First-principles data

According to r²SCAN, the (10-10) surface of K2AlF6 (P-3m1) (9.7 Å film) has a mean distance to the nearest neighbour of 2.006 Å, a distance between the film's outermost nuclei of 7.753 Å and a shortest distance between two atoms of 1.794 Å. According to GGA-PBEsol, Nb substituting for Zr (site 3 of 3) in HfZr5In6 (Immm) (1 in 15) has a density of states within about 0.4 eV of the Fermi level of 0.656 states/eV per atom. At the rev-vdW-DF2 level, a sheet of Hf3ZrS4Te4 (Pm) (2 layers) shows a calculated band gap of 0.00 eV. At the GGA-PBEsol level, a (010) film of SrAu2AgGe (about 9 Å thick ({100} on the underlying tetragonal axes), with Sn for the outermost Ge) shows a mean distance to the nearest neighbour of 2.722 Å, a height between the outermost atoms of 8.340 Å and a distance from a replaced site to the nearest atom of the rest of the film of 2.657 Å. At the SevenNet-l3i5 (machine-learned potential) level, Cl at the O position (ClO) (next to 2 Ti) in trigonal Ba3Ti2PbO9 (P-3m1) (on 1 of 18 sublattice sites) shows a substitution energy of 1.65 eV. According to HSE06, the (100) surface of Ru2Rh3Pt4 (C2/m) (10.9 Å film) has a work function of 5.08 eV. According to PET-MAD-S 1.6 (machine-learned potential), trigonal SrRu2O6 (P-31m) has a volume of 13.6 Å³/atom. At the HSE06 level, Ga at the In position (GaIn) in tetragonal Mg2HfIn (P4/mmm) (on 1 of 8 sublattice sites) shows a density of states within about 0.4 eV of the Fermi level of 0.359 states/eV per atom. According to r2SCAN+rVV10, orthorhombic Ca2Zn2SO3 (Pmm2) (remark: doubtful: it includes the strain energy of another functional's geometry) has an energy of mixing from CaZnO2 and CaZnS2 in the Pmmn structure of 177.9 meV/atom. According to r²SCAN, a neutral interstitial H atom (H_i) in monoclinic Na2TlAs (P21/m) (32-atom simulation cell, with respect to the elemental phases) has a formation energy of 0.75 eV. According to r2SCAN+D3(BJ), a neutral In vacancy (site 1 of 2) in In3Sn (P4/mmm) (32-atom cell, In-rich) (remark: doubtful) has a formation energy of 0.30 eV. At the r²SCAN level, rhombohedral SrLaTeSe(11-20) (R3m) (11.0 Å thick layer) shows a work function of 2.27 eV.